Simulation summary

## Y6Ga2SeS11 [Cm, #8]
HSE06 results
energy relative to the composition-weighted average of Y3GaS6 and Y3GaSe6 in their Cmc21 forms: -0.762 meV atom⁻¹

## Y6Ga2Se9S3 [P1, #1]
HSE06 results
energy relative to the composition-weighted average of Y3GaS6 and Y3GaSe6 in their Cmc21 forms: 3.439 meV atom⁻¹